First-principles data

orthorhombic ThCu<sub>5</sub>Al<sub>7</sub> (Imm2) by DFT-r2SCAN → formation enthalpy -0.3 eV atom⁻¹